{"formula": "As2 Ca1 Ni2 Sc1", "sg": "P-3m1, trigonal", "case": "lattice parameters set to CaYNi2As2 values", "xc": "r²SCAN", "c-axis resistivity scaling figure of merit (ρ0λ) [10⁻¹⁶ Ω m²]": 273.8}
{"formula": "PtAu", "sg": "P4/mmm", "case": "1 + 1 superlattice", "xc": "v2-sregTM", "c-axis resistivity scaling figure of merit (ρ0λ) [10⁻¹⁶ Ω m²]": 9.715}